First-principles data

Calculations on Al₂GaInScN₅ [#20] with hybrid DFT (HSE06) yield a formation energy referenced to the I4̄m2 phases of In₂GaAl₂N₅ and Sc₂GaAl₂N₅ of -9.536 meV per atom.